| Formula | Space group | System | Theory | Result | experimental value |
|---|---|---|---|---|---|
| BaZnSnAs | I4/mmm, No. 139 | spin-orbit: if heavy | Ziman's formula (on r2SCAN's electron-phonon coupling, with PBEsol's spin-orbit correction) | phonon-limited TCR at 300 K (r2SCAN, including any SOC correction) 0.341 % per K | - |
| type-VIII clathrate tin | - | - | HSE06 | theoretical minimum direct energy gap 1.25 eV; calculated density 5.12 g/cm^3 | Sn (α, Fd-3m): band gap = 0.0 eV (0 K); Sn (β (white), I41/amd): density = 7290 kg/m³ (293 K) |
| ZrAuTl | F-43m | temperature: 300 | HSE06 | κph at 300 K along the most thermally conductive direction, from the BTE at the HSE06 level 9.48 W m-1 K-1; orientation-averaged phonon thermal conductivity at 300 K excluding phonon-isotope scattering (BTE with the HSE06 hybrid functional) 9.51 W m-1 K-1; proportion of heat-carrying phonon scattering due to 4-phonon interactions at 300 K (Peierls-Boltzmann equation, HSE06 hybrid functional) 6.0 %; MFP below which phonons contribute 50% of κ_lat at 300 K (HSE06, BTE) 129.7 nm; lattice thermal conductivity κa at 300 K (Boltzmann transport, HSE06 hybrid functional) 9.48 W m-1 K-1; κ_lat along the b axis at 300 K from the phonon Boltzmann equation in HSE06 9.48 W m-1 K-1 | - |
| MgPtO3 | P21/c | - | r2SCAN | calculated density 8.62 g/cm^3; energy above the convex hull of competing phases 48 meV atom⁻¹; cohesive energy 4.73 eV/atom | - |
| Cs2SnTe3 | P21/c, No. 14 | temperature: 300 | r2SCAN+rVV10 | c-axis lattice thermal conductivity at 300 K from the Boltzmann transport equation with r2SCAN 0.22 W m-1 K-1 | - |
| K2ZrSb2Se6 | C2/m, No. 12 | temperature: 600, bands: hse06, doping: 21 | r2SCAN's bands fitted to HSE06's (with spin-orbit coupling) | band gap Eg used in the calculation (HSE06 including spin–orbit interaction, overlap counted as negative) 1.65 eV | - |
| Si16C15N | I-43m | - | r2SCAN | width of the transparency window above the lowest plasmon 1.77 eV; photon-energy span of the hyperbolic band 0.00 eV; CIELAB chroma C*ab 9; CIELAB L* 45; a* value -1; CIELAB yellow-blue coordinate b* -9 | - |
| Mo8B3 | P4, No. 75 | - | r2SCAN | atomic volume 13.0 A^3/atom | - |
| WMoS8 | Amm2, No. 38 | - | vdW-DF-cx | calculated density 4.41 g/cm^3; energy above the convex hull of competing phases 39 meV atom⁻¹ | - |
| KBa2Ag3Te6 | Pmmn, No. 59 | - | r2SCAN+rVV10, from the optical spectrum | Drude plasma energy ħω_p 3.96 eV | - |
| Hf3Ti2NbN6 | C2/m, No. 12 | - | r2SCAN, harmonic | lowest zone-center optical phonon frequency from r2SCAN (imaginary modes shown as negative) 78 cm⁻¹; highest Γ-point phonon frequency without LO-TO splitting (r2SCAN) 584 cm⁻¹; min. cell-doubling phonon freq. (r2SCAN, imaginary as negative) -39 cm⁻¹; r²SCAN minimum phonon frequency (negative if imaginary, otherwise set to 0) -39 cm⁻¹; maximum phonon frequency (r2SCAN) 595 cm⁻¹ | - |
| tungsten(III) oxide | R-3c, No. 167 | - | r2SCAN+U | atomic volume 11.7 A^3/atom | - |
| MgNi2Sb | Fm-3m, No. 225 | - | PBEsol | shear modulus G 46 GPa; E-modulus 123 GPa | - |
| Hf6O6N6Te | R-3, No. 148 | temperature: 300 | Boltzmann equation in PET-MAD, on a structure that the potential relaxed and DFT didn't | Tr(κL)/3 at 300 K (BTE, ML interatomic potential) 7.08 W m-1 K-1; BTE-calculated κ_latt in the direction of easiest heat flow at 300 K (ML interatomic potential) 7.27 W m-1 K-1; lowest principal lattice thermal conductivity (LTC) at 300 K from a phonon BTE calculation with a machine learning potential (MLP) 6.99 W m-1 K-1; κph anisotropy ratio (max/min, 300 K, MLFF + BTE) 1.04; average isotopically pure lattice thermal conductivity at 300 K (BTE, machine-learning potential) 7.10 W m-1 K-1; average phonon linewidth-to-frequency ratio at 300 K from the Boltzmann transport equation with a machine-learned interatomic potential 2.02 % | - |
| V6O7 | Fm-3m | - | r2SCAN | atomic volume 9.4 A^3/atom | - |
| CuAuWTe4 | P21/m, No. 11 | - | r2SCAN | theoretical VBM–CBM gap 0.00 eV | - |